First-principles data

| Compound | Case | Method | Remark | Total spin magnetisation in charge state 0 [μ_B] | Closest-neighbor bond length of the C atom, to another C, charge state 0 [Å] | IAO-based partial atomic charge on C at total charge 0 [e] |
|---|---|---|---|---|---|---|
| C interstitial near the SiO2/4H-SiC(1-100) interface | 0.9 Å into the 4H-SiC from interface 1, bonded to 3 C at charge +2, bonded to 3 C + 1 Si at charge -4 | DFT-HSE06 | one site in one model; the defect moves or rebonds away from this site | 0.00 | 1.412 | 0.12 |